When the point defect Si$_\text{As}$ in hexagonal NiCeAs (space group P$\bar{6}$m2) (site fraction 1/8) is calculated with r²SCAN (remark: doubtful: it includes the strain energy of another functional's geometry), the substitution energy E$_{sub}$ is 1.05 eV. We ran GGA-PBEsol on I substituting for Te (site 1 of 2) in Sn5Te6 (space group C2/m) (1 in 18) and found that its substitution energy E$_{sub}$ is -0.68 eV. When the point defect Cl$_\text{Se}$ (site 3 of 3) in monoclinic Sb$_4$Se$_3$ (space group C2/m) (site fraction 1/18) is calculated with HSE06+D3(BJ) (remark: doubtful: it includes the strain energy of another functional's geometry), the substitution energy E$_{sub}$ is 0.16 eV. We ran r²SCAN+SOC on Ga substituting for Si in LiNi2Si (space group Fm-3m) (1 in 8) and found that its substitution energy E$_{sub}$ is 0.69 eV. We ran MACE-MPA-0 (machine-learned potential) on the point defect Zr$_\text{Y}$ in tetragonal Pd$_4$YMg$_3$ (space group P4/mmm) (site fraction 1/4) and found that its substitution energy E$_{sub}$ is 0.46 eV. When the point defect Ga$_\text{Pb}$ in monoclinic PbLiBr$_3$ (space group P2$_1$/m) (site fraction 1/6) is calculated with HSE, the substitution energy E$_{sub}$ is 1.45 eV. We ran HSE on the point defect Zn$_\text{Ga}$ in orthorhombic GaAuZr (space group Pnma) (site fraction 1/8) (remark: doubtful: the cell isn't fully relaxed) and found that its substitution energy E$_{sub}$ is 1.28 eV. We ran GGA-PBEsol on Na substituting for Cr in C15 NbCr2 (space group Fd-3m) (1 in 16) and found that its substitution energy E$_{sub}$ is 4.46 eV. When the point defect Sn$_\text{Ga}$ in rhombohedral GaHf$_2$C (space group R3m) (site fraction 1/7) is calculated with DFT-LDA (remark: doubtful: it includes the strain energy of another functional's geometry), the substitution energy E$_{sub}$ is -0.37 eV. We ran r²SCAN+SOC on the point defect Si$_\text{Ga}$ (site 2 of 3) in orthorhombic Ga$_4$AuPt$_3$Sr$_2$ (space group C222) (site fraction 1/12) (remark: doubtful: it includes the strain energy of another functional's geometry) and found that its substitution energy E$_{sub}$ is -0.05 eV. We ran r²SCAN+D3(BJ) on In substituting for Te in SnTeS4 (space group Pmn21) (1 in 4) and found that its substitution energy E$_{sub}$ is -1.77 eV. We ran GGA-PBEsol on the point defect Cu$_\text{Zn}$ (next to 4 Ir and 4 Zn) in cubic Zn$_2$IrTa (space group F$\bar{4}$3m) (site fraction 1/16) and found that its substitution energy E$_{sub}$ is 0.50 eV. When the point defect Cu$_\text{Mn}$ in tetragonal Al$_2$Au$_4$Mn (space group I4/mmm) (site fraction 1/4) is calculated with PET-OMat-S (machine-learned potential), the substitution energy E$_{sub}$ is -0.08 eV. We ran PET-OMat-S (machine-learned potential) on the point defect Ga$_\text{Cr}$ (4-fold site) in cubic Cr$_{23}$C$_6$ (space group Fm$\bar{3}$m) (site fraction 1/23) and found that its substitution energy E$_{sub}$ is 0.53 eV. We ran BEEF-vdW on the point defect Pb$_\text{Ti}$ (site 1 of 2) in hexagonal InZnTi$_4$O$_2$ (space group P$\bar{6}$m2) (site fraction 1/16) (remark: doubtful: it includes the strain energy of another functional's geometry) and found that its substitution energy E$_{sub}$ is 2.82 eV. We ran GGA-PBEsol on the point defect Al$_\text{Si}$ in tetragonal ordered ZnGe$_{0.5}$Si$_{0.5}$As$_2$ (space group I$\bar{4}$2m) (site fraction 1/4) and found that its substitution energy E$_{sub}$ is -0.38 eV. When the point defect Br$_\text{S}$ in hexagonal Zr$_3$N$_2$S (space group P6$_3$/mmc) (site fraction 1/6) is calculated with rMS-RPBEl (remark: doubtful: it includes the strain energy of another functional's geometry), the substitution energy E$_{sub}$ is 2.43 eV. We ran r²SCAN on the point defect Ge$_\text{As}$ in tetragonal gallium arsenide (space group P4$_2$/mnm) (site fraction 1/16) and found that its substitution energy E$_{sub}$ is 1.44 eV. We ran GGA-PBEsol on Fe substituting for Sn (next to 3 S, 2 Se and 1 Te) in Sn4S3Se2Te3 (space group Cm) (1 in 8) and found that its substitution energy E$_{sub}$ is 0.03 eV. When the point defect Sn$_\text{As}$ in orthorhombic ordered Ga$_{0.875}$Al$_{0.125}$P$_{0.75}$As$_{0.25}$ (space group Cmm2) (site fraction 1/4) is calculated with GGA-PBEsol, the substitution energy E$_{sub}$ is 1.54 eV. We ran MACE-MPA-0 (machine-learned potential) on the point defect P$_\text{Mg}$ in lithium niobate-type magnesium titanate (site fraction 1/8) and found that its substitution energy E$_{sub}$ is 5.03 eV. We ran r²SCAN on the point defect Cl$_\text{F}$ (site 3 of 4) in monoclinic VNaF$_4$ (space group P2$_1$/c) (site fraction 1/32) and found that its substitution energy E$_{sub}$ is 2.72 eV. We ran GGA-PBEsol on the point defect Ru$_\text{Rh}$ in orthorhombic PtRhGe$_2$ (space group Pmn2$_1$) (site fraction 1/8) and found that its substitution energy E$_{sub}$ is 0.72 eV. When the point defect F$_\text{O}$ (site 7 of 8) in triclinic Ru$_3$Ca$_2$O$_8$ (space group P1) (site fraction 1/16) is calculated with r²SCAN, the substitution energy E$_{sub}$ is -0.99 eV. When the point defect Sb$_\text{Ge}$ in beta-molybdenum digermanide (space group I4/mmm) (site fraction 1/18) is calculated with MACE-MPA-0 (machine-learned potential), the substitution energy E$_{sub}$ is 0.97 eV. We ran rev-vdW-DF2 on Cd substituting for Ga in Pt4GaSn (space group P4/mmm) (1 in 4) (remark: doubtful: it includes the strain energy of another functional's geometry) and found that its substitution energy E$_{sub}$ is 2.01 eV. We ran r²SCAN on the point defect Sb$_\text{Nb}$ (site 2 of 2) in monoclinic Nb$_3$Ca$_2$O$_8$ (space group C2/m) (site fraction 1/6) (remark: doubtful) and found that its substitution energy E$_{sub}$ is 4.29 eV. We ran MACE-MPA-0 (machine-learned potential) on the point defect P$_\text{N}$ (5-fold site) in orthorhombic K$_2$BC$_3$N$_3$ (space group Fdd2) (site fraction 1/12) (remark: doubtful: it relaxed to a cell whose proportions differ from the given one's by over 8%) and found that its substitution energy E$_{sub}$ is 1.71 eV. When the point defect Ge$_\text{P}$ (next to 2 Al and 2 B) in monoclinic ordered Ga$_{0.5}$Al$_{1.5}$BP$_3$ (space group C2) (site fraction 1/18) is calculated with PET-OMat-S (machine-learned potential), the substitution energy E$_{sub}$ is 1.57 eV. When Ni substituting for Pt in TaPt (space group P4/nmm) (1 in 16) is calculated with GGA-PBEsol, the substitution energy E$_{sub}$ is 0.78 eV. We ran PET-OMat-S (machine-learned potential) on the point defect Au$_\text{Rh}$ in cubic GaRhV$_6$ (space group Pm$\bar{3}$) (site fraction 1/4) and found that its substitution energy E$_{sub}$ is 0.97 eV. We ran PET-MAD-S 1.6 (machine-learned potential) on the point defect Cd$_\text{Al}$ (next to 6 Al, 6 Cu and 2 Ni) in orthorhombic Al$_5$Cu$_2$NiIr$_2$ (space group Amm2) (site fraction 1/20) and found that its substitution energy E$_{sub}$ is 0.86 eV.